Relaxed structures from a DFT study of these cases:
- a Si vacancy with added 3 H near the interface of Si4O5N2 on Si(001)
- a Si vacancy near the interface of Si4O5N2 on Si(001)

They can include metastable forms and reference structures, such as a clean host or a free molecule. Learned potentials proposed many of the starting structures, and made any amorphous part.

A periodic cell (H9N22O54Si153, charge -1), relaxed in r2SCAN:
238
Lattice="11.5491 0 0 0 11.5491 0 -0.5436 -0.5228 28.8671" pbc="T T T"
O 10.913 7.295 0.162
O 0.395 11.35 0.292
O 3.302 11.321 0.314
Si 10.3 11.418 0.494
Si 9.299 3.844 0.565
O 5.144 6.025 0.585
Si 4.569 7.537 0.646
Si 4.945 11.252 0.62
Si 2.196 3.561 0.652
Si 5.197 3.284 0.825
Si 9.468 7.45 1.003
Si 2.27 7.591 1.009
Si 1.845 11.351 1.113
Si 9.559 1.789 1.804
O 5.553 8.073 1.83
Si 5.468 5.239 2.031
Si 1.79 5.528 2.015
Si 9.55 9.582 1.958
Si 5.482 1.455 2.128
Si 1.837 1.826 2.223
Si 9.376 5.517 2.223
Si 5.531 9.664 2.282
Si 1.816 9.425 2.374
Si 7.579 1.718 3.253
Si 11.353 1.856 3.401
Si 7.385 5.606 3.408
Si 11.401 5.56 3.42
Si 7.612 9.653 3.386
Si 3.645 5.56 3.5
Si 11.336 9.457 3.51
Si 3.694 1.721 3.624
Si 3.686 9.566 3.735
Si 7.485 3.647 4.718
Si 7.493 7.609 4.699
Si 7.577 -0.064 4.814
Si 11.377 3.7 4.845
Si 11.351 7.498 4.806
Si 11.359 11.45 4.779
Si 3.693 3.684 4.907
Si 3.694 7.512 4.87
Si 3.637 11.447 5.049
Si 9.407 3.696 6.133
Si 9.402 7.531 6.129
Si 9.472 -0.101 6.186
Si 1.741 3.68 6.228
Si 5.637 3.67 6.207
Si 1.73 7.532 6.183
Si 5.635 7.554 6.181
Si 5.652 11.428 6.22
Si 1.662 -0.112 6.253
Si 5.643 5.622 7.546
Si 9.412 5.612 7.512
Si 1.702 9.474 7.531
Si 5.612 9.481 7.548
Si 9.437 9.482 7.498
Si 1.717 1.784 7.613
Si 5.618 1.77 7.593
Si 9.445 1.807 7.556
Si 1.74 5.624 7.571
Si 3.672 1.759 8.926
Si 7.534 1.772 8.936
Si 11.348 1.794 8.948
Si 3.692 5.629 8.913
Si 7.539 5.614 8.929
Si 11.337 5.612 8.901
Si 3.642 9.498 8.867
Si 7.536 9.493 8.903
Si 11.346 9.488 8.895
Si 3.655 7.595 10.246
Si 7.544 7.564 10.246
Si 11.342 7.565 10.232
Si 3.651 -0.167 10.283
Si 7.523 -0.145 10.305
Si 11.353 -0.144 10.291
Si -0.174 3.7 10.305
Si 3.68 3.682 10.273
Si 7.512 3.686 10.286
Si 5.571 -0.125 11.645
Si 9.433 3.642 11.623
Si 1.702 7.534 11.598
Si 5.608 7.647 11.567
Si 9.454 7.6 11.626
Si 9.446 -0.16 11.682
Si 1.733 -0.135 11.66
Si 1.773 3.659 11.661
Si 5.588 3.694 11.653
Si 9.47 5.612 12.852
Si 5.527 5.718 12.861
Si 5.537 1.768 13.044
Si 1.746 5.606 12.972
Si 1.632 9.456 12.951
Si 5.73 9.527 13.014
Si 1.773 1.756 13.093
Si 9.443 1.754 13.058
Si 9.425 9.486 13.085
H 2.813 9.428 13.839
H 4.526 9.447 13.862
Si 7.505 5.773 14.061
Si -0.224 5.432 14.261
Si 3.681 5.755 14.332
Si -0.183 1.69 14.443
Si 7.479 1.714 14.378
Si -0.193 9.42 14.409
Si 3.682 1.786 14.522
Si 7.555 9.635 14.53
Si 7.321 3.843 15.292
Si -0.126 7.357 15.539
Si 7.503 7.551 15.606
Si 3.788 -0.216 15.728
Si 3.589 3.847 15.726
H 3.668 8.868 15.699
Si -0.142 -0.242 15.837
Si -0.276 3.591 15.841
Si 7.595 -0.002 16.074
Si 3.711 7.403 16.052
Si 9.056 3.85 16.762
Si 5.616 4.426 16.805
Si 9.474 7.081 16.776
Si 1.844 0.205 16.985
H 1.658 1.696 17.041
Si 1.639 6.822 16.996
Si 5.782 6.76 16.991
Si 1.677 4.353 17.078
Si 5.504 0.007 17.288
N 9.285 5.423 17.422
Si 9.684 -0.039 17.466
O 8.299 2.764 17.81
O 5.349 10.145 18.216
O 1.313 7.824 18.27
O 6.034 3.95 18.36
N 9.76 7.633 18.419
O 10.237 1.117 18.537
N 5.665 1.344 18.489
O 6.299 6.943 18.542
O 9.471 10.239 18.465
Si 6.896 2.6 18.64
O 1.989 3.704 18.565
Si 9.702 6.007 18.952
Si 1.849 -0.044 19.332
Si 9.386 8.941 19.422
O 11.136 5.452 19.471
Si 4.422 9.95 19.548
O 3.403 8.674 19.555
N 3.555 -0.098 19.662
Si 1.796 8.382 19.699
Si 4.544 1.318 19.823
Si 7.149 7.058 19.909
Si 10.868 1.326 20.032
N 1.043 1.491 19.959
Si 1.924 3.035 20.042
N 7.802 8.665 20.028
N 8.495 5.92 20.141
N 1.18 10.001 20.051
O 7.404 2.345 20.153
N 3.483 2.531 20.599
O 1.361 7.109 20.713
O 7.549 -0.298 20.824
Si 0.452 5.706 20.826
O 10.371 9.031 20.767
O 5.404 9.692 20.815
O 10.599 0.005 20.922
O 10.147 2.508 20.893
O 1.327 4.298 20.987
H 6.164 6.837 20.97
Si 7.006 9.746 21.07
Si -0.103 10.205 21.174
Si 7.043 1.19 21.258
N 5.365 1.162 21.39
Si 9.021 5.639 21.74
N 10.753 5.865 22.041
H 2.886 0.539 22.12
Si 3.871 1.623 22.095
O 8.628 4.154 22.247
Si 9.257 2.668 22.261
O 8.008 1.644 22.478
O 8.111 6.687 22.582
O 7.309 9.27 22.61
O 0.536 10.377 22.674
Si 7.232 7.816 23.318
O 5.645 7.419 23.374
O 10.193 2.449 23.556
O 3.934 2.066 23.67
H 1.282 4.755 23.727
Si 10.962 6.161 23.723
O 10.797 7.747 24.074
Si 1.009 10.893 24.16
H 7.076 4.39 24.333
N 0.865 5.465 24.315
O 3.227 8.09 24.338
O 2.517 -0.069 24.385
O 9.657 5.535 24.479
O 0.061 0.557 24.641
Si 4.708 7.513 24.688
Si 3.578 1.046 24.924
Si 10.492 1.675 24.936
N 7.835 7.754 24.925
N 0.878 9.486 25.127
N 7.111 4.956 25.17
Si 8.386 6.091 25.32
Si 10.905 8.759 25.341
O 4.916 0.279 25.425
O 4.599 6.03 25.378
O 9.789 9.921 25.429
Si 2.196 8.506 25.543
O 9.209 0.931 25.595
N 5.378 8.624 25.82
O 10.999 2.793 25.977
Si 1.351 5.554 25.967
Si 7.059 8.837 26.035
N 7.272 10.559 26.022
O 3.028 1.948 26.152
Si 5.734 5.147 26.167
O 1.814 7.082 26.222
Si 8.9 11.025 26.235
O 2.479 4.474 26.398
Si 5.933 -0.076 26.654
O 10.88 7.922 26.722
O 2.959 9.386 26.652
N 5.097 3.674 26.793
N 8.867 6.162 26.947
Si 3.403 3.29 27.018
N 0.005 5.263 27.009
Si 4.453 9.106 27.17
O 6.493 1.301 27.305
Si -0.394 3.622 27.346
O 6.292 6.037 27.419
Si 10.457 6.517 27.425
O 7.449 8.388 27.555
O 9.226 11.019 27.828
Si 6.079 2.756 27.927
Si 7.624 6.801 27.95
N 5.101 10.542 27.879
O 0.725 2.836 28.195
O 4.372 7.89 28.214
O 9.892 3.602 28.322
O 7.434 3.452 28.471
H 1.207 7.316 28.522
N 3.191 2.992 28.732

A periodic cell (H9N22O54Si153, charge -1), relaxed in r2SCAN:
238
Lattice="11.5491 0 0 0 11.5491 0 -0.5436 -0.5228 28.8671" pbc="T T T"
O 10.907 7.297 0.163
O 0.389 11.349 0.287
O 3.296 11.32 0.307
Si 10.295 11.418 0.493
Si 9.295 3.843 0.569
O 5.137 6.024 0.581
Si 4.562 7.535 0.644
Si 4.938 11.251 0.62
Si 2.193 3.558 0.65
Si 5.196 3.283 0.827
Si 9.462 7.45 1.006
Si 2.264 7.59 1.009
Si 1.84 11.35 1.109
Si 9.553 1.786 1.803
O 5.55 8.074 1.823
Si 5.463 5.24 2.03
Si 1.784 5.526 2.012
Si 9.543 9.583 1.957
Si 5.476 1.453 2.127
Si 1.831 1.824 2.221
Si 9.367 5.516 2.226
Si 5.524 9.663 2.281
Si 1.81 9.425 2.372
Si 7.572 1.717 3.253
Si 11.347 1.855 3.4
Si 7.376 5.608 3.409
Si 11.395 5.559 3.419
Si 7.605 9.654 3.385
Si 3.639 5.559 3.498
Si 11.33 9.457 3.508
Si 3.687 1.72 3.624
Si 3.679 9.565 3.734
Si 7.475 3.647 4.716
Si 7.485 7.611 4.699
Si 7.571 -0.064 4.814
Si 11.369 3.7 4.843
Si 11.346 7.499 4.804
Si 11.355 11.449 4.778
Si 3.685 3.683 4.907
Si 3.686 7.511 4.869
Si 3.63 11.446 5.048
Si 9.396 3.697 6.127
Si 9.396 7.534 6.125
Si 9.467 -0.102 6.185
Si 1.731 3.679 6.227
Si 5.628 3.67 6.208
Si 1.723 7.534 6.183
Si 5.628 7.555 6.18
Si 5.646 11.427 6.22
Si 1.656 11.434 6.253
Si 9.441 1.809 7.549
Si 5.631 5.623 7.546
Si 9.408 5.614 7.505
Si 1.696 9.473 7.536
Si 5.603 9.481 7.548
Si 9.438 9.482 7.499
Si 1.705 1.784 7.61
Si 5.607 1.769 7.593
Si 1.728 5.623 7.568
Si 3.659 1.751 8.924
Si 7.53 1.771 8.928
Si 11.337 1.785 8.947
Si 3.679 5.638 8.911
Si 7.534 5.618 8.919
Si 11.327 5.627 8.901
Si 3.638 9.495 8.873
Si 7.532 9.492 8.897
Si 11.341 9.485 8.904
Si 7.548 7.564 10.242
Si 3.62 -0.168 10.289
Si -0.181 -0.148 10.3
Si 7.524 -0.146 10.3
Si -0.187 3.703 10.284
Si 3.666 3.682 10.259
Si 7.512 3.689 10.274
Si -0.183 7.569 10.252
Si 3.627 7.595 10.256
Si 5.603 7.645 11.545
Si 5.56 -0.138 11.621
Si 9.429 3.646 11.618
Si 1.753 3.671 11.641
Si 5.583 3.703 11.629
Si 9.459 7.605 11.621
Si 9.449 -0.171 11.675
Si 1.703 7.626 11.658
Si 1.726 11.311 11.703
Si 9.473 5.615 12.849
Si 5.531 5.721 12.849
Si 1.737 5.628 12.941
Si 1.729 1.736 13.029
Si 9.44 1.748 13.043
Si 5.555 1.768 13.007
Si 5.694 9.517 12.997
Si 1.933 9.45 13.133
Si 9.446 9.483 13.092
H 4.375 9.385 13.683
Si 7.507 5.771 14.055
Si -0.215 5.437 14.256
Si 3.674 5.758 14.304
Si -0.098 9.4 14.314
Si -0.188 1.687 14.434
Si 7.478 1.72 14.37
Si 3.653 1.904 14.412
Si 7.54 9.616 14.508
H 3.862 10.449 15.08
Si 7.328 3.844 15.293
Si -0.127 7.375 15.521
Si 7.501 7.545 15.605
H 3.649 8.78 15.645
Si 3.59 3.878 15.726
Si -0.18 -0.286 15.777
Si -0.276 3.589 15.826
Si 3.747 0.117 15.903
Si 7.62 -0.016 16.051
Si 3.706 7.362 16.058
Si 9.068 3.853 16.758
Si 5.628 4.423 16.805
Si 9.481 7.085 16.766
Si 1.712 0.197 17.037
Si 1.619 6.821 16.991
Si 5.785 6.755 16.995
H 1.586 1.688 17.092
Si 1.663 4.35 17.078
Si 5.595 0.003 17.337
N 9.293 5.426 17.417
Si 9.698 -0.051 17.458
O 8.318 2.772 17.824
O 5.355 10.129 18.201
O 1.312 7.821 18.276
O 6.036 3.944 18.365
N 9.765 7.633 18.415
O 10.262 1.106 18.525
N 5.689 1.344 18.497
O 6.299 6.939 18.548
O 9.472 10.239 18.469
O 1.983 3.682 18.56
Si 6.919 2.612 18.65
Si 9.708 6.008 18.947
Si 1.845 -0.052 19.37
Si 9.389 8.937 19.42
O 11.141 5.452 19.471
O 3.405 8.671 19.547
Si 4.425 9.942 19.541
N 3.563 -0.099 19.635
Si 1.798 8.372 19.705
Si 4.551 1.318 19.825
Si 7.155 7.054 19.911
Si 10.868 1.317 20.033
N 1.047 1.482 19.983
Si 1.925 3.03 20.044
N 7.805 8.664 20.025
N 8.502 5.918 20.139
N 1.19 9.992 20.078
O 7.41 2.347 20.165
N 3.488 2.525 20.596
O 1.369 7.101 20.718
O 7.553 -0.299 20.823
Si 0.454 5.702 20.828
O 10.373 9.022 20.767
O 5.409 9.697 20.804
O 10.593 -0.007 20.915
O 10.143 2.498 20.89
O 1.331 4.294 20.985
H 6.171 6.835 20.972
Si 7.012 9.743 21.07
Si -0.109 10.196 21.187
Si 7.049 1.187 21.265
N 5.369 1.157 21.388
Si 9.024 5.637 21.74
N 10.756 5.862 22.042
H 2.898 0.525 22.111
Si 3.875 1.616 22.096
O 8.633 4.15 22.244
Si 9.261 2.665 22.264
O 8.011 1.64 22.485
O 8.111 6.686 22.576
O 7.307 9.266 22.608
O 0.521 10.383 22.685
Si 7.23 7.811 23.319
O 5.642 7.417 23.37
O 10.201 2.442 23.553
O 3.933 2.061 23.667
H 1.279 4.75 23.734
Si 10.963 6.16 23.726
O 10.797 7.747 24.072
Si 1.004 10.895 24.172
H 7.079 4.38 24.337
N 0.865 5.465 24.318
O 3.225 8.086 24.335
O 2.514 -0.069 24.38
O 9.654 5.533 24.475
O 0.063 0.561 24.659
Si 4.706 7.509 24.687
Si 3.575 1.043 24.927
Si 10.487 1.676 24.942
N 7.834 7.75 24.924
N 0.876 9.484 25.129
N 7.109 4.953 25.169
Si 8.384 6.087 25.322
Si 10.902 8.757 25.342
O 4.913 0.276 25.422
O 4.598 6.025 25.373
O 9.787 9.921 25.424
Si 2.196 8.504 25.542
O 9.2 0.928 25.586
N 5.375 8.62 25.818
O 10.98 2.8 25.981
Si 1.35 5.553 25.972
Si 7.056 8.833 26.034
N 7.268 10.555 26.018
O 3.024 1.949 26.149
Si 5.732 5.143 26.167
O 1.813 7.082 26.223
Si 8.896 11.022 26.233
O 2.479 4.473 26.397
O 2.959 9.39 26.646
Si 5.93 -0.079 26.654
O 10.876 7.919 26.72
N 5.096 3.671 26.791
N 8.866 6.159 26.948
Si 3.401 3.289 27.02
N 0.004 5.263 27.011
Si 4.451 9.104 27.169
O 6.489 1.298 27.301
Si -0.397 3.624 27.352
O 6.29 6.036 27.415
Si 10.455 6.516 27.428
O 7.448 8.385 27.553
O 9.223 11.019 27.824
Si 6.079 2.754 27.928
N 5.098 10.538 27.878
Si 7.621 6.799 27.952
O 0.73 2.833 28.185
O 4.364 7.884 28.207
O 9.898 3.608 28.338
O 7.438 3.448 28.46
H 1.201 7.315 28.522
N 3.191 2.99 28.731

A periodic cell (H9N22O54Si153, charge +1), relaxed in r2SCAN:
238
Lattice="11.5491 0 0 0 11.5491 0 -0.5436 -0.5228 28.8671" pbc="T T T"
O 10.916 7.295 0.168
O 3.313 11.329 0.318
O 0.402 11.353 0.292
Si 10.308 11.419 0.486
Si 2.201 3.559 0.647
Si 9.3 3.847 0.562
O 5.155 6.026 0.587
Si 4.578 7.537 0.646
Si 4.955 11.254 0.615
Si 5.204 3.283 0.819
Si 9.469 7.451 0.999
Si 2.277 7.591 0.999
Si 1.853 11.353 1.107
Si 9.565 1.79 1.796
O 5.55 8.07 1.844
Si 9.556 9.584 1.948
Si 5.476 5.237 2.028
Si 1.796 5.531 2.006
Si 5.493 1.456 2.128
Si 1.843 1.827 2.22
Si 9.38 5.518 2.221
Si 5.538 9.665 2.277
Si 1.824 9.424 2.364
Si 7.591 1.722 3.248
Si 11.358 1.859 3.39
Si 7.393 5.608 3.406
Si 11.408 5.563 3.409
Si 7.622 9.656 3.375
Si 3.65 5.563 3.491
Si 11.344 9.459 3.496
Si 3.702 1.725 3.617
Si 3.692 9.571 3.727
Si 7.5 3.651 4.717
Si 7.501 7.615 4.687
Si 7.586 -0.062 4.803
Si 11.387 3.704 4.832
Si 11.359 7.502 4.791
Si 11.367 11.453 4.763
Si 3.701 3.688 4.897
Si 3.701 7.516 4.857
Si 3.644 11.451 5.04
Si 9.427 3.702 6.131
Si 9.413 7.536 6.114
Si 1.668 -0.107 6.236
Si 9.484 -0.099 6.172
Si 1.746 3.684 6.214
Si 5.647 3.673 6.194
Si 1.737 7.535 6.165
Si 5.645 7.558 6.165
Si 5.663 11.432 6.205
Si 9.456 1.802 7.546
Si 5.654 5.626 7.527
Si 9.424 5.628 7.506
Si 1.712 9.478 7.508
Si 5.628 9.484 7.528
Si 9.445 9.485 7.483
Si 1.725 1.788 7.594
Si 5.629 1.773 7.576
Si 1.747 5.629 7.553
Si 3.653 9.5 8.837
Si 3.68 1.771 8.9
Si 7.545 1.778 8.92
Si 11.365 1.803 8.937
Si 3.701 5.625 8.886
Si 7.548 5.616 8.91
Si 11.355 5.619 8.896
Si 7.548 9.495 8.889
Si 11.363 9.491 8.878
Si 3.676 -0.161 10.239
Si 3.685 7.596 10.205
Si 7.558 7.564 10.225
Si 11.343 7.589 10.232
Si 11.341 -0.152 10.277
Si 7.533 -0.14 10.283
Si -0.181 3.707 10.291
Si 3.687 3.687 10.254
Si 7.518 3.692 10.266
Si 5.623 7.628 11.539
Si 1.777 -0.093 11.638
Si 5.58 -0.119 11.619
Si 9.429 3.646 11.612
Si 1.769 3.678 11.625
Si 5.596 3.702 11.628
Si 1.76 7.503 11.59
Si 9.457 7.59 11.625
Si 9.447 -0.155 11.681
Si 1.43 9.472 12.775
Si 9.468 5.606 12.853
Si 5.533 5.714 12.853
Si 5.558 1.778 13.014
Si 1.743 5.589 12.985
Si 5.68 9.515 12.958
Si 1.732 1.793 13.072
Si 9.429 1.762 13.05
Si 9.405 9.484 13.064
H 4.374 9.39 13.667
Si 7.504 5.773 14.06
Si -0.23 5.422 14.261
Si 3.686 5.745 14.321
Si -0.205 1.706 14.436
Si 7.472 1.722 14.383
Si 3.667 1.913 14.433
Si -0.182 9.396 14.45
Si 7.507 9.616 14.532
H 3.745 10.464 15.054
Si 7.32 3.849 15.298
Si -0.132 7.327 15.56
Si 7.495 7.54 15.612
H 3.598 8.759 15.621
Si -0.191 -0.228 15.814
Si 3.586 3.878 15.751
Si 3.71 0.118 15.909
Si -0.285 3.592 15.851
Si 7.6 -0.011 16.065
Si 3.69 7.351 16.069
Si 9.051 3.85 16.772
Si 5.625 4.423 16.82
Si 9.46 7.078 16.798
Si 1.62 6.808 17.033
Si 5.784 6.758 17.009
Si 1.701 0.21 17.079
H 1.551 1.698 17.104
Si 1.658 4.339 17.107
Si 5.572 -0.012 17.348
N 9.282 5.42 17.429
Si 9.67 -0.048 17.494
O 8.299 2.75 17.806
O 5.334 10.115 18.196
O 1.303 7.83 18.285
O 6.036 3.939 18.367
N 9.758 7.626 18.428
O 10.249 1.106 18.539
N 5.663 1.34 18.485
O 9.463 10.221 18.465
O 1.976 3.659 18.569
O 6.295 6.943 18.551
Si 6.905 2.596 18.653
Si 9.702 5.998 18.969
Si 1.836 -0.059 19.412
Si 9.378 8.928 19.441
O 11.142 5.447 19.472
O 3.397 8.662 19.548
N 3.555 -0.108 19.635
Si 4.415 9.931 19.553
Si 1.791 8.368 19.727
Si 4.539 1.312 19.837
Si 7.145 7.045 19.931
N 1.035 1.473 19.999
N 7.794 8.656 20.033
Si 10.856 1.312 20.057
Si 1.918 3.02 20.067
N 8.491 5.908 20.147
N 1.181 9.985 20.095
O 7.406 2.327 20.156
N 3.481 2.515 20.604
O 1.364 7.092 20.721
O 7.548 -0.306 20.816
Si 0.445 5.694 20.843
O 10.368 9.012 20.776
O 5.405 9.691 20.806
O 10.576 -0.021 20.917
O 10.132 2.497 20.899
O 1.322 4.285 20.99
H 6.147 6.82 20.975
Si 7.007 9.739 21.084
Si -0.119 10.19 21.21
Si 7.047 1.177 21.272
N 5.366 1.15 21.385
Si 9.016 5.634 21.758
N 10.749 5.858 22.046
H 2.902 0.516 22.117
Si 3.876 1.61 22.111
O 8.617 4.147 22.249
Si 9.253 2.665 22.28
O 8.007 1.635 22.488
O 8.103 6.697 22.568
O 7.306 9.27 22.617
O 0.518 10.384 22.695
Si 7.228 7.814 23.331
O 5.642 7.422 23.373
O 10.199 2.446 23.56
O 3.938 2.058 23.675
Si 10.964 6.16 23.734
H 1.238 4.702 23.76
O 10.806 7.746 24.077
Si 1.008 10.897 24.185
H 7.077 4.379 24.341
N 0.867 5.461 24.317
O 3.228 8.097 24.34
O 2.52 -0.071 24.384
O 9.648 5.534 24.468
O 0.068 0.566 24.658
Si 4.706 7.514 24.691
Si 3.58 1.039 24.936
Si 10.493 1.679 24.949
N 7.839 7.75 24.93
N 0.88 9.487 25.138
N 7.109 4.955 25.171
Si 8.385 6.086 25.326
Si 10.907 8.759 25.347
O 4.921 0.276 25.426
O 4.596 6.03 25.379
O 9.792 9.923 25.422
Si 2.2 8.507 25.549
O 9.207 0.933 25.595
N 5.381 8.623 25.822
O 10.996 2.804 25.98
Si 1.355 5.554 25.971
Si 7.062 8.836 26.039
N 7.277 10.557 26.02
O 3.028 1.945 26.157
Si 5.732 5.148 26.167
O 1.814 7.082 26.222
Si 8.903 11.024 26.231
O 2.48 4.471 26.4
Si 5.941 -0.075 26.653
O 10.876 7.923 26.727
O 2.963 9.385 26.661
N 5.099 3.674 26.792
Si 3.406 3.29 27.017
N 0.011 5.265 27.017
N 8.871 6.156 26.951
Si 4.459 9.108 27.171
O 6.503 1.302 27.302
Si -0.39 3.627 27.352
O 6.292 6.038 27.418
Si 10.46 6.516 27.429
O 7.455 8.387 27.558
O 9.233 11.019 27.825
Si 6.086 2.757 27.92
Si 7.624 6.8 27.948
N 5.109 10.545 27.88
O 0.728 2.833 28.196
O 4.388 7.899 28.225
O 9.9 3.607 28.332
O 7.436 3.457 28.472
H 1.209 7.321 28.515
N 3.197 2.992 28.734

A periodic cell (H9N22O54Si153, net moment 1 μB), relaxed in r2SCAN:
238
Lattice="11.5491 0 0 0 11.5491 0 -0.5436 -0.5228 28.8671" pbc="T T T"
O 10.912 7.298 0.168
O 3.302 11.327 0.313
O 0.394 11.354 0.292
Si 10.3 11.421 0.492
Si 2.197 3.56 0.649
Si 9.297 3.847 0.568
O 5.141 6.026 0.583
Si 4.567 7.538 0.645
Si 4.944 11.254 0.617
Si 5.199 3.284 0.824
Si 9.466 7.453 1.005
Si 2.268 7.595 1.005
Si 1.845 11.355 1.11
Si 9.557 1.791 1.803
O 5.547 8.073 1.834
Si 5.466 5.241 2.029
Si 1.788 5.531 2.008
Si 9.547 9.586 1.954
Si 5.481 1.456 2.128
Si 1.834 1.829 2.223
Si 9.372 5.52 2.225
Si 5.528 9.666 2.279
Si 1.814 9.428 2.37
Si 7.577 1.724 3.251
Si 11.35 1.863 3.4
Si 7.38 5.613 3.405
Si 11.401 5.565 3.415
Si 7.61 9.659 3.38
Si 3.642 5.565 3.494
Si 11.334 9.463 3.505
Si 3.692 1.727 3.622
Si 3.682 9.572 3.732
Si 7.482 3.655 4.714
Si 7.488 7.617 4.692
Si 7.574 -0.059 4.809
Si 11.374 3.71 4.842
Si 11.349 7.504 4.799
Si 11.357 11.456 4.774
Si 3.69 3.691 4.902
Si 3.69 7.517 4.863
Si 3.633 11.453 5.045
Si 9.402 3.71 6.129
Si 9.398 7.539 6.119
Si 1.659 -0.105 6.247
Si 9.469 -0.094 6.18
Si 1.738 3.689 6.224
Si 5.634 3.679 6.201
Si 1.727 7.54 6.175
Si 5.632 7.562 6.173
Si 5.65 11.435 6.213
Si 9.443 1.817 7.543
Si 5.638 5.631 7.539
Si 9.404 5.629 7.511
Si 1.698 9.481 7.523
Si 5.609 9.488 7.539
Si 9.433 9.487 7.489
Si 1.714 1.792 7.604
Si 5.616 1.778 7.583
Si 1.735 5.634 7.565
Si 3.67 1.768 8.914
Si 7.534 1.786 8.923
Si 11.344 1.805 8.936
Si 3.689 5.641 8.905
Si 7.528 5.634 8.928
Si 11.332 5.627 8.895
Si 3.639 9.505 8.857
Si 7.532 9.499 8.893
Si 11.341 9.493 8.884
Si 3.649 7.607 10.241
Si 11.338 7.577 10.23
Si 3.65 -0.158 10.268
Si 7.53 -0.134 10.284
Si 11.344 -0.137 10.272
Si -0.184 3.711 10.29
Si 3.676 3.691 10.259
Si 7.512 3.7 10.273
Si 7.526 7.583 10.254
Si 1.725 -0.132 11.633
Si 5.579 -0.113 11.617
Si 1.765 3.68 11.639
Si 5.588 3.717 11.634
Si 9.428 3.651 11.616
Si 1.703 7.544 11.597
Si 9.446 7.601 11.618
Si 5.586 7.67 11.584
Si 9.445 -0.156 11.672
Si 9.469 5.616 12.849
Si 5.529 5.73 12.861
Si 1.627 9.474 12.943
Si 1.732 1.764 13.049
Si 5.566 1.781 13.007
Si 9.437 1.758 13.046
Si 1.742 5.614 12.968
Si 5.733 9.568 13.021
Si 9.426 9.486 13.07
H 2.801 9.465 13.843
H 4.542 9.562 13.898
Si 7.507 5.776 14.059
Si -0.224 5.431 14.258
Si 3.681 5.76 14.325
Si -0.194 1.694 14.435
Si 7.48 1.722 14.378
Si 3.669 1.855 14.416
Si -0.199 9.399 14.394
Si 7.568 9.623 14.524
Si 7.329 3.848 15.293
Si -0.129 7.349 15.544
Si 7.507 7.545 15.611
Si 3.594 3.857 15.734
H 3.666 8.831 15.704
Si -0.187 -0.258 15.801
Si -0.277 3.59 15.836
Si 3.752 0.052 15.892
Si 7.627 -0.013 16.061
Si 3.714 7.385 16.081
Si 9.063 3.849 16.764
Si 5.628 4.416 16.809
Si 9.475 7.075 16.788
Si 1.729 0.17 17.04
H 1.603 1.666 17.046
Si 1.63 6.819 17.009
Si 5.793 6.752 17.005
Si 1.671 4.339 17.084
Si 5.596 -0.034 17.335
N 9.29 5.417 17.427
Si 9.687 -0.051 17.48
O 8.311 2.753 17.807
O 5.359 10.104 18.208
O 1.308 7.819 18.282
O 6.035 3.926 18.36
N 9.767 7.624 18.426
O 10.255 1.106 18.534
N 5.685 1.321 18.483
O 9.472 10.226 18.469
Si 6.914 2.589 18.642
O 1.985 3.666 18.558
O 6.307 6.928 18.552
Si 9.71 5.997 18.962
Si 1.848 -0.067 19.382
Si 9.388 8.928 19.433
O 11.147 5.441 19.473
O 3.405 8.655 19.549
N 3.565 -0.117 19.632
Si 4.427 9.924 19.551
Si 1.798 8.362 19.718
Si 4.552 1.301 19.823
Si 7.156 7.042 19.925
Si 10.869 1.311 20.043
N 1.049 1.469 19.976
Si 1.929 3.017 20.047
N 7.804 8.652 20.031
N 8.502 5.906 20.147
N 1.19 9.982 20.084
O 7.413 2.327 20.152
N 3.492 2.51 20.59
O 1.371 7.088 20.721
O 7.555 -0.312 20.817
Si 0.455 5.689 20.837
O 10.375 9.015 20.774
O 5.41 9.683 20.812
O 10.592 -0.017 20.915
O 10.148 2.495 20.895
O 1.333 4.28 20.983
H 6.164 6.821 20.976
Si 7.014 9.733 21.079
Si -0.108 10.19 21.198
Si 7.054 1.174 21.262
N 5.374 1.145 21.38
Si 9.025 5.629 21.753
N 10.758 5.852 22.046
H 2.906 0.515 22.11
Si 3.883 1.606 22.097
O 8.629 4.142 22.247
Si 9.263 2.659 22.271
O 8.016 1.63 22.48
O 8.111 6.686 22.575
O 7.314 9.263 22.614
O 0.526 10.383 22.689
Si 7.233 7.808 23.328
O 5.646 7.417 23.373
O 10.204 2.439 23.556
O 3.941 2.055 23.664
Si 10.967 6.157 23.732
H 1.26 4.722 23.751
O 10.804 7.743 24.075
Si 1.01 10.894 24.179
H 7.08 4.377 24.343
N 0.869 5.461 24.321
O 3.229 8.089 24.338
O 2.521 -0.07 24.381
O 9.654 5.531 24.474
O 0.068 0.561 24.661
Si 4.709 7.51 24.69
Si 3.581 1.041 24.928
Si 10.493 1.675 24.947
N 7.839 7.747 24.93
N 0.88 9.484 25.133
N 7.112 4.952 25.173
Si 8.387 6.084 25.327
Si 10.906 8.756 25.345
O 4.92 0.276 25.424
O 4.599 6.026 25.378
O 9.791 9.92 25.425
Si 2.2 8.504 25.546
O 9.206 0.929 25.591
N 5.38 8.621 25.82
O 10.987 2.802 25.981
Si 1.355 5.553 25.975
Si 7.061 8.833 26.038
N 7.274 10.555 26.02
O 3.028 1.949 26.148
Si 5.734 5.144 26.169
O 1.815 7.081 26.225
Si 8.901 11.022 26.234
O 2.481 4.472 26.401
Si 5.937 -0.078 26.655
O 10.878 7.92 26.724
O 2.963 9.388 26.652
N 5.099 3.671 26.793
Si 3.405 3.288 27.018
N 0.009 5.264 27.017
N 8.87 6.156 26.952
Si 4.456 9.106 27.17
O 6.498 1.3 27.304
Si -0.394 3.625 27.353
O 6.293 6.036 27.419
Si 10.459 6.516 27.431
O 7.453 8.385 27.557
O 9.227 11.02 27.827
Si 6.084 2.754 27.926
N 5.103 10.542 27.88
Si 7.624 6.798 27.952
O 0.728 2.831 28.191
O 4.375 7.892 28.216
O 9.899 3.608 28.337
O 7.438 3.453 28.467
H 1.203 7.322 28.519
N 3.193 2.989 28.732
